Computed values

1. polar Pca2₁ HfO$_{2}$ with cation-site fractions of 3.12% Ba and 3.12% Mo, relaxed lattice parameters and positions (zero stress), one Hf$_{30}$BaMoO$_{64}$ SQS, no configurational averaging: r2SCAN+rVV10 mean Born effective charge of Ba 2.95 e, mean Born effective charge of Hf 5.23 e, mean Born effective charge of Mo 6.27 e, mean Born effective charge of O -2.60 e